Simulation summary

We ran r2SCAN on orthorhombic Ho2ZrOs2Si3 (Cmcm) and found that its shear modulus is 78 GPa and its Young's modulus is 197 GPa.
When arsenopyrite-type OsAsS is calculated with r2SCAN, the shear modulus is 129 GPa and the Young's modulus is 313 GPa.
We ran r2SCAN on CsHf2Sb2N (P4/mmm) and found that its shear modulus is 34 GPa and its Young's modulus is 81 GPa.
When orthorhombic Pr3Nd2Pt2Bi (Fmm2) is calculated with r2SCAN, the shear modulus is 19 GPa and the Young's modulus is 52 GPa.
We ran r²SCAN+U on monoclinic manganese metasilicate (MnSiO3) (C2/c) and found that its shear modulus is 46 GPa and its Young's modulus is 119 GPa.
When Mn2Sc2SiO12 (P-1) is calculated with r²SCAN+rVV10, the shear modulus is 12 GPa and the Young's modulus is 28 GPa.
We ran r2SCAN on orthorhombic ZnInGa2As3Te (Cmc21) and found that its shear modulus is 33 GPa and its Young's modulus is 84 GPa.
When Cd3ZnS4 (P-43m) is calculated with r2SCAN, the shear modulus is 20 GPa and the Young's modulus is 55 GPa.
We ran r2SCAN on NaY3Si4 (Pmmn) and found that its shear modulus is 51 GPa and its Young's modulus is 122 GPa.
We ran r2SCAN on Hf2MnIr (P4/mmm) and found that its shear modulus is 96 GPa and its Young's modulus is 250 GPa.
We ran r²SCAN+D4 on orthorhombic TaMoTe4 (Pmn21) and found that its shear modulus is 21 GPa and its Young's modulus is 54 GPa.
We ran r2SCAN on monoclinic Hf4Pt2In5 (P2/m) and found that its shear modulus is 54 GPa and its Young's modulus is 139 GPa.
When monoclinic BaSrSi3O8 (P21/c) is calculated with r2SCAN, the shear modulus is 36 GPa and the Young's modulus is 89 GPa.
We ran r2SCAN on Ti2MoReRh2C3 (R3m) and found that its shear modulus is 138 GPa and its Young's modulus is 355 GPa.
When Pr2Pt2In (P4/mbm) is calculated with r2SCAN, the shear modulus is 33 GPa and the Young's modulus is 88 GPa.
We ran r2SCAN on CaFe4B4 (P42/n) and found that its shear modulus is 126 GPa and its Young's modulus is 298 GPa.
We ran r2SCAN on trigonal B3S4Br (P3121) and found that its shear modulus is 1 GPa and its Young's modulus is 3 GPa.
When orthorhombic Cu7Ag (Pmmm) is calculated with r2SCAN, the shear modulus is 46 GPa and the Young's modulus is 125 GPa.
When orthorhombic CuPtO2 (Pmna) is calculated with r2SCAN, the shear modulus is 49 GPa and the Young's modulus is 134 GPa.
When triclinic CaSi2B2O8 (P-1) is calculated with r2SCAN, the shear modulus is 126 GPa and the Young's modulus is 303 GPa. When CaSi2B2O8 (danburite, Pnma) is measured, the shear modulus is 64.2 GPa (single crystal, 298 K, isotropic average).
We ran r2SCAN on Tb3Cu3AlSi2 (Cmc21) and found that its shear modulus is 57 GPa and its Young's modulus is 142 GPa.
We ran r2SCAN on triclinic CsMg2RhTa3O11(OH) (P-1) and found that its shear modulus is 33 GPa and its Young's modulus is 90 GPa.
We ran r2SCAN on Na2AgAl13Te20 (P1) and found that its shear modulus is 15 GPa and its Young's modulus is 36 GPa.
When rhombohedral TiTa4N5 (R-3m) is calculated with r2SCAN, the shear modulus is 247 GPa and the Young's modulus is 599 GPa.
We ran r²SCAN+rVV10 on monoclinic NiRuTe4 (P21/c) and found that its shear modulus is 63 GPa and its Young's modulus is 151 GPa.
We ran r2SCAN on cubic LiNbFeSi (F-43m) and found that its shear modulus is 114 GPa and its Young's modulus is 283 GPa.
When MgV2Si4O10(OH)F (P-1) is calculated with r²SCAN+U, the shear modulus is 26 GPa and the Young's modulus is 68 GPa.
We ran r2SCAN on Zr7SnO16 (P1) and found that its shear modulus is 82 GPa and its Young's modulus is 215 GPa.
When Os3Zn2B2 (P63/mmc) is calculated with r2SCAN, the shear modulus is 148 GPa and the Young's modulus is 364 GPa.
We ran r2SCAN on La6UO12 (R-3) and found that its shear modulus is 53 GPa and its Young's modulus is 140 GPa.
We ran r2SCAN on monoclinic Y2GaAlO6 (P21/c) and found that its shear modulus is 108 GPa and its Young's modulus is 276 GPa.
We ran PBEsol on rhombohedral KScZr2N4 (R-3m) and found that its shear modulus is 93 GPa and its Young's modulus is 231 GPa.